Computed values

compound, system, method, remark, ΔE relative to AbBcBbA BaAcAaB stacking [meV per unit cell], vdW gap d_vdW (atomic plane to atomic plane) [Å], change in electrostatic potential from the bottom vacuum to the top vacuum [mV]
bilayer of MoSiGeN4 (N-Ge-N-Mo-N-Si-N from the bottom) on MoSi2N4 in AbBcBbA AcCbCcA stacking, "sites lettered from the bottom, anions in capitals, strained to a common lattice", optB86b-vdW, not checked against measurements, 74.15, 3.403, 555.3
bilayer of WSiGeN4 (N-Si-N-W-N-Ge-N from the bottom) on MoSi2N4 with its upper layer shifted 7/12 of the cell's long diagonal from AbBcBbA AcCbCcA stacking, "sites lettered from the bottom, anions in capitals, strained to a common lattice, AbBcBbA BaAcAaB is at 1/3", r²SCAN+rVV10, not checked against measurements, 44.78, 3.134, -555.8